Computed values

When the band of the antisymmetric C-H stretch of CH3 bonded to Si (10 modes per cell) at the reacting site after the step O-H* + SiMe3(NMe2) → O-SiMe3* + HNMe2 on α-cristobalite SiO$_{2}$(101) with OSi(CH3)3 and OH surface densities of 2.4 and 2.4 nm⁻², respectively (supercell cross-section 1.6 nm²) is calculated with r2SCAN+rVV10 (remark: not checked against measurements; one of several forms of this termination; the product may have lower forms), the infrared intensity (per cell, field normal to the surface) is 14 km/mol.